The etch step (*O)2(*SiCl)SiCl + Cl(g) → (*O)2SiCl2 + *SiCl• (Cl• breaking the Si-Si dimer bond; O inserted in two of its back bonds) on Si(100)-(2×1):Cl with one Cl on each dimer atom (simulation cell with a 1.18 nm² cross-section parallel to the surface) was studied in rev-vdW-DF2//r2SCAN+rVV10 (remark: r2SCAN+rVV10 missed its lab check on barriers; a lower path may exist; its electronic state is in doubt; semilocal DFT tends to lower or remove radicals' barriers), where its activation energy of the reverse reaction equals 1.88 eV.
The etch step (*O)SiF3 + HF(g) + H2O(g) → *OH + H2O(g) + SiF4(g) (HF breaking the last Si-O back bond, with H2O as the proton's relay; once the site has reacted with 1 HF) on amorphous SiO₂ surface bearing 4.1 OH per square nanometre (initial bond lengths at one Si site: Si–F 1.56, 1.57, 1.57 Å, Si–O 1.59 Å, cell area 1.45 nm²) was studied in RPBE//r2SCAN+rVV10 (remark: r2SCAN+rVV10 missed its lab check on barriers; a barrierless path may exist; one patch of a glass that a learned potential made; one site of one small amorphous model; the surface is metastable, as it has a lower form), where its barrier for the reverse step, starting from the adsorbed products equals 0.56 eV.